La4PTe3 (R-3m, No. 166)
functional: PET-OMat-S (machine-learned potential)
bulk modulus: 57 GPa

Cr3Fe5 (Cmmm, No. 65), (001) plane strained biaxially by -2%
functional: DFT (PBEsol)
remark: doubtful
lattice constant a: 6.807 Å
lattice constant b: 6.818 Å
lattice constant c: 3.551 Å
density: 8.771 g/cm³
mean distance to the nearest neighbour: 2.396 Å
shortest distance from Cr to its first shell of neighbours: 2.384 Å